Calculated properties

Crystal; Space group; System; Theory; Remark; Result
B₄Co₉P₂Pd; C2/m, monoclinic; two widely spaced dopants; MACE-MPA-0 (machine-learned potential); -; defect–defect interaction energy (negative if attractive) -0.157 eV
AsCoV; Pnma, orthorhombic; -; OFR2; -; "density of states N(E) averaged over approximately E_F ± 0.4 eV 0.731 states/eV per atom; spin polarization near E_F 23.96 %; max. atomic spin moment m_s 0.863 μB"
Ca3Pd4Bi2; C2/m; -; PET-OMat-S (machine-learned potential); without LO-TO splitting; top zone-centre optical mode 198 cm-1
FeRuTi₆(100) surface; I4/mmm, tetragonal; film 10.6 angstroms in thickness; PBEsol; -; density of states N(E) averaged over approximately E_F ± 0.2 eV 1.149 states/eV per atom
Co₂Hf₃Si₄; C2/m, monoclinic; neutral Co vacancy, 27-atom host supercell, chemical potentials taken from the elemental phases; OFR2; doubtful: it includes the strain energy of another functional's geometry; defect formation enthalpy ΔH_f 1.44 eV
IrKS₂; R3m, rhombohedral; As atom occupying a S lattice site (site 1 of 2), substituted fraction x = 1/14; HSE06; -; "calculated width of the largest electronic gap close to E_F 1.825 eV; calculated electronic gap between occupied and empty levels 0.000 eV"
Sb₄Sc₅Te; I4/m, tetragonal; -; MACE-MPA-0 (machine-learned potential); -; mean atomic volume 25.6 Å³ per atom
Al₄Co₃; C2/m, monoclinic; -; HSE06; -; calculated E_g 0.00 eV
Br₆In₂KSc; R3, rhombohedral; neutral In vacancy (site 1 of 2), 30-site supercell; r2SCAN; -; max. atomic spin moment m_s 0.157 μB
double perovskite Ba₂INaO₆(110) surface; -; film 5.9 angstroms in thickness; r2SCAN; -; ionization potential (IP) 5.66 eV
Au₂Ni₄Sn₇; -; (001) thin film, thickness ≈ 8 Å, indices referred to the ordered cell; r2SCAN; -; WF 4.76 eV
Al₃Ge₂Sc₂; -; (100) thin film, thickness ≈ 10 Å, indices referred to the ordered cell; HSE06; -; calculated E_g 0.00 eV